{"compound": "amorphous TiO2 with 4.1 OH per nm²", "system": "Mo(CO)6 adsorbed, 1.46 nm² cell, gas at 10 Pa", "method": "transition-state theory on optB88-vdW//r2SCAN+rVV10", "remark": "not checked against measurements; one patch of a glass that a learned potential made", "log10 of the equilibrium site occupancy (fraction of sites) by the intact molecule at 250 °C, neglecting reactions": -5.7}
{"compound": "amorphous InGaZnO4 of low density (5.53 g/cm³)", "system": "Zn atom (bonded to 4 O at 1.97 to 2.10 Å), defect-free, quenched sample 8", "method": "LAK on r2SCAN geometries", "remark": "such values missed their lab check; a learned potential made the glass", "C_Q (e²qQ/h) of ⁶⁷Zn [MHz]": 19.3}
{"compound": "corundum (Al2O3)", "system": "H-Mg pair (H_i–Mg_Al), charge +2, spin 1, about C1 symmetry, nucleus: O with 3 Al at 1.90 to 1.99 Å, with the most spin", "method": "HSE06", "isotropic part of the ¹⁷O hyperfine tensor [MHz]": -27.4, "uniaxial hyperfine constant b of the oxygen-17 nucleus (A∥ = a + 2b) [MHz]": -60.7, "¹⁷O nuclear quadrupole coupling e²Qq/h [MHz]": -12.6, "asymmetry parameter η": 0.14, "net spin within the atom's Voronoi cell [electrons]": 0.799, "PAW-sphere s spin population of the atom [electrons]": 0.013}
{"compound": "dissociation step *CCHCHC(O)CHC → *CHCHC + *CCHCO on the (111) facet of Rh", "method": "harmonic transition-state theory on rev-vdW-DF2", "remark": "this method missed its lab check on barriers", "log10(kf/s⁻¹) at 200 °C": 4.8, "log10(kf/s⁻¹) at 300 °C": 6.3, "log10(kf/s⁻¹) at 400 °C": 7.4, "log10 of the reverse rate constant in s⁻¹ at 300 °C, per site at unit coverages": 6.4}
{"compound": "a-SiO2 with a surface OH coverage of 4.1 per nm²", "system": "dichlorobis(cyclopentadienyl)hafnium adsorbed on a full inhibitor layer of bis(dimethylamino)dimethylsilane (bound by SiMe2(NMe2)2 + H* → SiC4H12N* + C2H7N; 2.1 per nm²), less one molecule per cell,, 1.45 nm² surface unit cell, gas-phase pressure of 10 Pa", "method": "transition-state theory on r2SCAN+rVV10", "remark": "not checked against measurements; one patch of a glass that a learned potential made; the reference layer relaxed to a lower form; the slab has a lower form; with estimated vibrations", "log10 of the equilibrium site occupancy (fraction of sites) by the intact molecule at 250 °C, neglecting reactions": -6.3}
{"compound": "Si(100)-(2×1), with one F on each dimer atom", "system": "etch step F2(g) → F (on a further Si and a further Si) + F (on the site's neighbour Si), with the surface's Si-Si parted (the first reaction of F2 near the Si-Si dimer bond of (*Si)2(*SiF)SiF; biaxially strained by -2%), 1.14 nm² cell", "method": "RPBE//r2SCAN+rVV10", "remark": "not checked against measurements", "adsorption energy of the pre-reaction complex (negative if exothermic) [eV]": 0.11, "ΔE_rxn from isolated reactants to product [eV]": -5.63}
{"compound": "an O vacancy near the interface of amorphous SiO2 on amorphous InGaZnO4 (model 2)", "system": "2.1 Å into the amorphous InGaZnO4 from interface 2, total charge 0, reaction: the O vacancy + H2 → 2 H on its cations", "method": "r2SCAN+rVV10", "remark": "one path at one site in one model; the H2 is bound to the site; a lower spin state wasn't relaxed; not checked against measurements", "energy of the transition state relative to the final state [eV]": 1.07}
{"compound": "N2H4 on CH2CHCH2-precovered Mo(110) (2.7 CH2CHCH2/nm²)", "system": "1.12 nm² of surface per periodic cell", "method": "rev-vdW-DF2", "net adsorbate charge (Bader partitioning of the electron density) [e]": 0.00, "ΔΦ_ads [eV]": -0.66, "highest unscaled harmonic adsorbate frequency ω_max [1/cm]": 3362}